Crystal; System; Functional; Remark; Energy change from the bare film (per H2O taken up, negative if favorable) [eV]
a free-standing (001) film of 6 cation layers cut from polar orthorhombic (Pca21) HfO2; polar axis c, with 1 H2O taken up on each face per 26 Å² cell, faces named by its polarization as cut; r2SCAN on r2SCAN+rVV10 geometries; "the same calculation in r2SCAN+rVV10 missed its lab check; the film left that phase as it relaxed, and what it became depends on the search; rough, as the bare film leaves this phase"; -1.290